crystal, space group, theory, ΔE(VB1–VB2) [eV]
Cs2Tl4O7, P-31m, r²SCAN, 0.00
TlH2Cl3, C2/c, r²SCAN, 0.00